Q: What does GGA-PBE give for the neutral point defect Zn_Hg (site 4 of 4) in HgSSeZn [P3m1] (supercell of 48 atoms)?
A: The mean outward shift of the defect site's first shell of neighbours is -0.184 Å and the largest shift of a host atom is 0.210 Å.

Q: What does GGA-PBEsol give for the neutral point defect V_Si (next to 4 Ni, 2 Pt and 2 Si) in NiPtSi2 [Pmc2_1] (supercell of 32 atoms)?
A: The mean outward shift of the defect site's first shell of neighbours is 0.017 Å and the largest shift of a host atom is 0.107 Å.

Task: estimate the r²SCAN result for the neutral point defect V_Si in titanium monosilicide [Cmmm] (supercell of 32 atoms).
Answer: mean outward shift of the defect site's first shell of neighbours -0.008 Å and largest shift of a host atom 0.053 Å

Task: estimate the LDA result for the neutral point defect V_S in In2SSi [R3m] (supercell of 28 atoms).
Answer: mean outward shift of the defect site's first shell of neighbours -0.544 Å and largest shift of a host atom 1.204 Å

Q: What does r²SCAN give for the neutral point defect Al_P (site 2 of 2) in Al2As3In3P2 [Cm] (supercell of 30 atoms)?
A: The mean outward shift of the defect site's first shell of neighbours is 0.081 Å and the largest shift of a host atom is 0.200 Å.

Q: What does GGA-PBEsol give for the neutral point defect V_Si in CaMnSi [P4/nmm] (supercell of 24 atoms)?
A: The mean outward shift of the defect site's first shell of neighbours is -0.033 Å and the largest shift of a host atom is 0.067 Å.

Q: What does GGA-PBEsol give for the neutral point defect V_Al in AlGa3O6 [Cm] (supercell of 40 atoms)?
A: The mean outward shift of the defect site's first shell of neighbours is 0.241 Å and the largest shift of a host atom is 0.463 Å.

Q: What does GGA-PBEsol give for the neutral point defect v_Cr in CrO3V [R3c] (supercell of 40 atoms)?
A: The mean outward shift of the defect site's first shell of neighbours is 0.083 Å and the largest shift of a host atom is 0.129 Å.

Task: estimate the GGA-PBEsol result for the neutral point defect V_Al (site 2 of 5) in Al5InN6 [Cm] (supercell of 24 atoms).
Answer: mean outward shift of the defect site's first shell of neighbours 0.240 Å and largest shift of a host atom 0.331 Å

Q: What does GGA-PBEsol give for the neutral point defect S_Te in Ge3SSeTe [P3m1] (supercell of 24 atoms)?
A: The mean outward shift of the defect site's first shell of neighbours is -0.098 Å and the largest shift of a host atom is 0.191 Å.

Q: What does GGA-PBE give for the neutral point defect V_Se (site 1 of 3) in Cd4Se3Te [P3m1] (supercell of 32 atoms)?
A: The mean outward shift of the defect site's first shell of neighbours is -0.106 Å and the largest shift of a host atom is 0.817 Å.

Q: What does GGA-PBEsol give for the neutral point defect V_Pb in I2Li4PbSe2 [P4/mmm] (supercell of 36 atoms)?
A: The mean outward shift of the defect site's first shell of neighbours is 0.046 Å and the largest shift of a host atom is 0.088 Å.

Q: What does GGA-PBE give for the neutral point defect V_Te (site 2 of 2) in SeTeZn2 [P3m1] (supercell of 32 atoms)?
A: The mean outward shift of the defect site's first shell of neighbours is -0.088 Å and the largest shift of a host atom is 1.202 Å.

Q: What does r²SCAN give for the neutral point defect V_As (site 4 of 6) in Al5As6Ga [Cm] (supercell of 36 atoms)?
A: The mean outward shift of the defect site's first shell of neighbours is -0.140 Å and the largest shift of a host atom is 0.407 Å.

Q: What does GGA-PBE give for the neutral point defect V_Cd in cadmium telluride (supercell of 32 atoms)?
A: The mean outward shift of the defect site's first shell of neighbours is -0.227 Å and the largest shift of a host atom is 0.227 Å.

Q: What does r²SCAN give for the neutral point defect V_Al (site 1 of 3) in Al5B2P7 [Cm] (supercell of 28 atoms)?
A: The mean outward shift of the defect site's first shell of neighbours is -0.271 Å and the largest shift of a host atom is 0.521 Å.

Q: What does r²SCAN give for a neutral Ca vacancy in CaAgAs [P31m] (27-atom cell)?
A: The mean outward shift of the defect site's first shell of neighbours is -0.040 Å and the largest shift of a host atom is 0.113 Å.

Task: estimate the r²SCAN result for a neutral O vacancy (site 1 of 3) in Al2O3 [R3m] (35-atom cell).
Answer: mean outward shift of the defect site's first shell of neighbours -0.120 Å and largest shift of a host atom 0.120 Å

Task: estimate the GGA-PBEsol result for a neutral Ga-on-Cu antisite in Cu2GaInO4 [P-3m1] (32-atom cell).
Answer: mean outward shift of the defect site's first shell of neighbours 0.024 Å and largest shift of a host atom 0.073 Å

Task: estimate the GGA-PBEsol result for the neutral point defect V_Te in STaTe [I-4m2] (supercell of 24 atoms).
Answer: mean outward shift of the defect site's first shell of neighbours 0.127 Å and largest shift of a host atom 0.173 Å

Q: What does GGA-PBE give for the neutral point defect V_C (site 1 of 8) in C2SiTi [P3m1] (supercell of 48 atoms)?
A: The mean outward shift of the defect site's first shell of neighbours is -0.032 Å and the largest shift of a host atom is 0.088 Å.

Q: What does rVV10 give for the neutral point defect Se_Sb in AsSbSe3 [Pnma] (supercell of 40 atoms)?
A: The mean outward shift of the defect site's first shell of neighbours is -0.041 Å and the largest shift of a host atom is 0.250 Å.

Q: What does r²SCAN give for the neutral point defect Sb_Al (next to 4 Sb) in AlAs2Ga3Sb2 [Pmm2] (supercell of 32 atoms)?
A: The mean outward shift of the defect site's first shell of neighbours is 0.238 Å and the largest shift of a host atom is 0.346 Å.

Task: estimate the GGA-PBE result for the neutral point defect Pd_Pt in Ni2PdPt [Pmmm] (supercell of 32 atoms).
Answer: mean outward shift of the defect site's first shell of neighbours 0.004 Å and largest shift of a host atom 0.018 Å